Simulation summary

r2SCAN + harmonic transition-state theory gives a T4-type C adatom (directly above a second-layer C) with a dangling bond backed by three Si, near nitrided SiO2 on the polar faces of 4H-SiC (0.5 Å into the amorphous SiO2 from interface 1, the Si face, (0001), of 4H-SiC against nitrided SiO2, total charge -1, reaction: C-H + H in a bond of the channel → bare C + H2) (remark: one path at one site in one model; the bonds that change differ from those named; a lower spin state wasn't relaxed; only H's modes are counted; no tunnelling; the same calculation in HSE06 missed its lab check) a forward-rate isotope ratio, H over D, at T = 125 °C of 5.4, a forward-rate isotope ratio, H over D, at T = 400 °C of 2.7, a kH/kD for the reverse reaction at 125 °C of 2.8 and a kH/kD for the reverse reaction at 400 °C of 2.3.